First-principles data

an N dangling bond (backed by three Ga) near the interface of Si3N4 on the polar faces of GaN, 1.0 Å into the GaN from interface 2, the N face, (000-1), of GaN against Si3N4 / r²SCAN (remark: one site in one model; the same calculation in HSE06 failed its lab check on Si and SiC) / E(0/-1) − EV, with EV of GaN 0.92 eV
interstitial hydrogen near the interfaces of SiO2 with the two polar faces of GaN, in amorphous SiO2, 0.1 Å from interface 2 with N-face GaN(000-1), bonded to 1 N in charge state +1 and to 1 Si in charge state -1 / TASK (remark: one site in one model; one charge is only metastable; the H stays a proton, with its electrons on the stack's own atoms; the same calculation in HSE06 missed its lab check) / E(+1/0) − EV, with EV of GaN 3.83 eV